| Compound | Space group | System | Method | Remark | Result |
|---|---|---|---|---|---|
| 4H-SiC | P63mc | W on C's site, 4H polytype, hexagonal (h) C site, neutral, W relaxed off the site, like an interstitial beside a vacancy, 1e20 defects/cm³, averaged over directions | HSE06 (partly with r²SCAN force constants) + T-matrix and Boltzmann transport | the same calculation in r2SCAN missed its lab check; from a small supercell, whose images affect the defect strongly | phonon thermal conductivity k_ph at room temperature for a Casimir length of 20 nm 20.9 W/(m·K); phonon thermal conductivity k_ph at room temperature for a Casimir length of 100 nm 36.6 W/(m·K); phonon thermal conductivity k_ph at room temperature for a Casimir length of 1000 nm 52.0 W/(m·K) |
| beta-Si3N4 | - | Sb dopant on a Si site, q = +1, defect density 1×10²⁰ cm⁻³, without phonon-carrier scattering, orientational average | HSE06 (partly with r²SCAN force constants) + T-matrix and Boltzmann transport | the same calculation in r2SCAN missed its lab check on dopants that give free carriers; the defect's scattering is probably a little low; may not be converged in the phonon mesh; this method makes the pure crystal's conductivity far too high | phonon thermal conductivity k_ph at room temperature for a Casimir length of 20 nm 17.6 W/(m·K); phonon thermal conductivity k_ph at room temperature for a Casimir length of 100 nm 31.2 W/(m·K); phonon thermal conductivity k_ph at room temperature for a Casimir length of 1000 nm 47.1 W/(m·K) |
| Si | - | Y at a substitutional site, q = -1, Y relaxed off-site, no electron–phonon scattering, defect density 1e20 cm⁻³ | PBEsol (partly with r²SCAN force constants) + T-matrix and Boltzmann transport | the same calculation in r2SCAN missed its lab check on dopants that give free carriers; from a small supercell, whose images affect the defect strongly; rough, as it relaxed to another structure than r2SCAN's; that move may be an artifact of one k-point; rough, as its distortion may be an artifact of one k-point | lattice thermal conductivity κ_L at room temperature in the mass-only approximation for defect scattering 77.2 W/(m·K); phonon thermal conductivity at room temperature with defect-induced force-constant changes but no mass difference 45.5 W/(m·K) |
| ZnInGaO4 | No. 160 | W dopant on a Ga site, ordered approximant, 1e20 defects/cc, each with charge +3, excl. free-carrier scattering, directional avg. | PBEsol (partly with r²SCAN force constants) + T-matrix and Boltzmann transport | the same calculation in r2SCAN missed its lab check on dopants that give free carriers; the defect's scattering is probably a little low; the real, disordered material conducts heat much less well | phonon thermal conductivity at room temperature with defect-induced force-constant changes but no mass difference 18.7 W/(m·K) |
| AlN | - | W interstitial, neutral defects, 1 × 10²⁰ cm⁻³, directionally averaged | PBEsol (partly with r²SCAN force constants) + T-matrix and Boltzmann transport | the same calculation in r2SCAN missed its lab check; from a small supercell, whose images affect the defect strongly | lattice thermal conductivity κ_L at room temperature with the defect modeled as a massless force-constant perturbation 164 W/(m·K) |
| beta-Ga2O3 | C2/m | P on Ga's site, tetrahedral Ga site, charge +2, no free-carrier scattering, 1e20 defects/cm³, averaged over directions | PBEsol (partly with r²SCAN force constants) + T-matrix and Boltzmann transport | the same calculation in r2SCAN missed its lab check on dopants that give free carriers; the defect's scattering is probably a little low | phonon thermal conductivity k_ph at room temperature for a Casimir length of 20 nm 5.00 W/(m·K); phonon thermal conductivity k_ph at room temperature for a Casimir length of 100 nm 7.86 W/(m·K); phonon thermal conductivity k_ph at room temperature for a Casimir length of 1000 nm 11.8 W/(m·K) |
| sapphire (Al2O3) | - | In dopant on an Al site, neutral defects, 1 × 10²⁰ cm⁻³, directionally averaged | HSE06 (partly with r²SCAN force constants) + T-matrix and Boltzmann transport | the same calculation in r2SCAN missed its lab check | phonon thermal conductivity k_ph at room temperature for a Casimir length of 20 nm 10.9 W/(m·K); phonon thermal conductivity k_ph at room temperature for a Casimir length of 100 nm 16.5 W/(m·K); phonon thermal conductivity k_ph at room temperature for a Casimir length of 1000 nm 23.3 W/(m·K) |
| C | Fd-3m | Na on C's site, charge +1, 2 unpaired electrons, no free-carrier scattering, 1e20 defects/cm³ | HSE06 (partly with r²SCAN force constants) + T-matrix and Boltzmann transport | the same calculation in r2SCAN missed its lab check on dopants that give free carriers; leaves out scattering by the defect's spin or reorientation; rough, as its spin state depends on the k-points | phonon thermal conductivity k_ph at room temperature for a Casimir length of 20 nm 62.4 W/(m·K); phonon thermal conductivity k_ph at room temperature for a Casimir length of 100 nm 167 W/(m·K); phonon thermal conductivity k_ph at room temperature for a Casimir length of 1000 nm 327 W/(m·K) |
| BN | F-43m | As on N's site, neutral | PBEsol (partly with r²SCAN force constants) + T-matrix and Boltzmann transport | the same calculation in r2SCAN missed its lab check | κ_L at room temperature with 1 × 10¹⁷ defects/cm³ 864 W/(m·K); lattice thermal conductivity (LTC) with 1 × 10^18 defects/cm^3 at room temperature 829 W/(m·K); lattice thermal conductivity (LTC) with 1 × 10^19 defects/cm^3 at room temperature 670 W/(m·K); lattice thermal conductivity at room temperature for a defect concentration of 1 × 10²⁰ cm⁻³ 347 W/(m·K); k_L (300 K, defect conc. 1e21 cm⁻³) 109 W/(m·K) |
| GaN | - | Be dopant on a Ga site, q = -1, defect density 1×10²⁰ cm⁻³, without phonon-carrier scattering, orientational average | PBEsol (partly with r²SCAN force constants) + T-matrix and Boltzmann transport | the same calculation in r2SCAN missed its lab check on dopants that give free carriers; the defect's scattering is probably a little low | phonon thermal conductivity k_ph at room temperature for a Casimir length of 20 nm 16.9 W/(m·K); phonon thermal conductivity k_ph at room temperature for a Casimir length of 100 nm 40.1 W/(m·K); phonon thermal conductivity k_ph at room temperature for a Casimir length of 1000 nm 85.6 W/(m·K) |
| zinc-blende BP | No. 216 | H interstitial, q = -1, no scattering by free electrons or holes | r²SCAN + T-matrix and Boltzmann transport | this method missed its lab check on dopants that give free carriers | κ_L at room temperature with 1 × 10¹⁷ defects/cm³ 472 W/(m·K); lattice thermal conductivity (LTC) with 1 × 10^18 defects/cm^3 at room temperature 464 W/(m·K); lattice thermal conductivity (LTC) with 1 × 10^19 defects/cm^3 at room temperature 416 W/(m·K); lattice thermal conductivity at room temperature for a defect concentration of 1 × 10²⁰ cm⁻³ 291 W/(m·K); k_L (300 K, defect conc. 1e21 cm⁻³) 158 W/(m·K) |
| zinc-blende InP | F-43m | interstitial B, charge +1, no free-carrier scattering, 1e20 defects/cm³ | HSE06 (partly with r²SCAN force constants) + T-matrix and Boltzmann transport | the same calculation in r2SCAN missed its lab check on dopants that give free carriers; the defect's scattering is probably a little low | phonon thermal conductivity k_ph at room temperature for a Casimir length of 20 nm 3.68 W/(m·K); phonon thermal conductivity k_ph at room temperature for a Casimir length of 100 nm 7.22 W/(m·K); phonon thermal conductivity k_ph at room temperature for a Casimir length of 1000 nm 12.5 W/(m·K) |